DFT results

compound	case	method	remark	result
amorphous SiO2 with 4.1 OH per nm²	ZrCl4 adsorbed on a full inhibitor layer of (dimethylamino)trimethylsilane (bound by SiMe3(NMe2) + H* → SiC3H9* + C2H7N; 2.8 per nm²), less one molecule per cell,, 1.45 nm² cell, gas at 10 Pa	transition-state theory on r²SCAN+rVV10	not checked against measurements; one patch of a glass that a learned potential made; the slab has a lower form; with estimated vibrations	log10 of the equilibrium fractional coverage of the molecular (non-dissociated) precursor state at 250 °C, ignoring its reactions -4.1
clean Mo(110)	MoCl5 adsorbed on a full inhibitor layer of 1-hexyne (bound by BuCCH → C6H9* + ½ H2; 5.9 per nm²), surface cell area 1.54 nm², p = 10 Pa	transition-state theory on optB88-vdW//r²SCAN+rVV10	not checked against measurements; the adsorbed precursor is ionized, so this holds only at about one per cell; with estimated vibrations	log10 of the equilibrium fractional coverage of the molecular (non-dissociated) precursor state at 400 °C, ignoring its reactions -5.2
β-Si3N4(0001) with 6.0 OH/nm² and 6.0 NH/nm²	bis(dimethylamino)dimethylsilane adsorbed, surface cell area 1.50 nm², p = 10 Pa	transition-state theory on optB88-vdW//r²SCAN+rVV10	not checked against measurements; the slab has a lower form	log10 of the equilibrium fractional coverage of the molecular (non-dissociated) precursor state at 250 °C, ignoring its reactions -3.7
clean W(110)	dicarbonyl(methylcyclopentadienyl)(nitrosyl)molybdenum adsorbed on a full inhibitor layer of butanethiol (bound by BuSH → C4H9* + S* + ½ H2; 2.7 per nm²), less one molecule per cell,, surface cell area 1.48 nm², p = 10 Pa	transition-state theory on r²SCAN+rVV10	not checked against measurements; with estimated vibrations	log10 of the equilibrium fractional coverage of the molecular (non-dissociated) precursor state at 250 °C, ignoring its reactions -4.9
clean Ru(0001)	dichlorobis(cyclopentadienyl)hafnium adsorbed on a full inhibitor layer of (dimethylamino)trimethylsilane (bound by SiMe3(NMe2) → SiC5H14N* + ½ H2; 1.9 per nm²), less one molecule per cell,, surface cell area 1.57 nm², p = 10 Pa	transition-state theory on optB88-vdW//r²SCAN+rVV10	not checked against measurements; with estimated vibrations	log10 of the equilibrium fractional coverage of the molecular (non-dissociated) precursor state at 250 °C, ignoring its reactions -0.3
a-TiO2 with an OH site density of 4.1 sites/nm²	MoCl5 adsorbed on a full inhibitor layer of acetic acid (bound by AcOH + OH* → C2H3O2* + H2O; 4.1 per nm²), less one molecule per cell,, surface cell area 1.46 nm², p = 10 Pa	transition-state theory on rev-vdW-DF2//r²SCAN+rVV10	not checked against measurements; one patch of a glass that a learned potential made; with estimated vibrations	log10 of the equilibrium fractional coverage of the molecular (non-dissociated) precursor state at 400 °C, ignoring its reactions -7.4
a-Al2O3 with an OH site density of 7.2 sites/nm²	H2 adsorbed on a full inhibitor layer of acetic acid (bound by AcOH + OH* → C2H3O2* + H2O; 5.4 per nm²), surface cell area 1.11 nm², p = 10 Pa	transition-state theory on optB88-vdW//r²SCAN+rVV10	r2SCAN+rVV10 missed its lab check on layers' densities and losses; one patch of a glass that a learned potential made; the reference surface relaxed to a lower form; the slab has a lower form	log10 of the equilibrium fractional coverage of the molecular (non-dissociated) precursor state at 250 °C, ignoring its reactions -7.5
clean Cu(111)	tricarbonyl(trimethylenemethane)ruthenium adsorbed on a full inhibitor layer of 1-hexyne (bound by BuCCH → C6H9* + ½ H2; 6.1 per nm²), less one molecule per cell,, surface cell area 1.48 nm², p = 10 Pa	transition-state theory on r²SCAN+rVV10	not checked against measurements; with estimated vibrations	log10 of the equilibrium fractional coverage of the molecular (non-dissociated) precursor state at 250 °C, ignoring its reactions -9.8